amorphous InGaZnO4 of low density (5.24 g/cm³), In atom (with a share of the trapped electrons; neighbours O at 2.16, 2.18 and 2.19 Å; nearest metal Ga at 3.07 Å; 2.86 Å from the defect) at interstitial H (charge -1; as a hydroxyl; nearest metals Zn at 2.4 Å, In at 2.7 Å, Zn at 2.8 Å, In at 2.9 Å and In at 2.9 Å); r²SCAN (remark: not checked against measurements; a learned potential made the glass; it may ionize in a larger cell; metals trap two of the electrons, and in HSE06 such forms are almost never as stable as charge +1; without the cell's charged background, about 0.2 eV higher per unit of positive charge; with the core hole its sign may differ); initial-state In 1s core-level shift (CLS) from the mean In binding energy in the defect-free film: 0.14 eV; initial-state contribution to the In 1s binding energy shift, referenced to the same atom with no defect present: -0.18 eV